crystal, space group, theory, remark, ΔE_mix vs. R-3m LaCuO2 and R-3m GaCuO2 [meV atom⁻¹]
LaGa2Cu3O6, C2/m, vdW-DF-cx, doubtful: the cell and its end members may not have kept one structure, 87.91